DFT results

| Formula | Case | Functional | Remark | Smallest-magnitude eigenvalue of the ¹¹¹Cd hyperfine tensor A [MHz] | Second-largest-magnitude principal value of the ¹¹¹Cd hyperfine tensor [MHz] | Largest-magnitude eigenvalue of the ¹¹¹Cd hyperfine tensor A [MHz] |
|---|---|---|---|---|---|---|
| aluminum nitride | Cd_Al, charge +1, spin 1, about C1 symmetry, nucleus: Cd with 4 N at 2.08 to 2.23 Å, part of the defect, 2.2 Å from the atom with the most spin | HSE06 | the isotropic part lacks core polarization | 494 | 500 | 575 |